{"compound": "Mg2Pt5Au", "space_group": "Pbam", "system": "neutral Mg vacancy, 32-atom cell", "method": "DFT-PBEsol", "density of states within about 0.4 eV of the Fermi energy [states/eV per atom]": 0.789}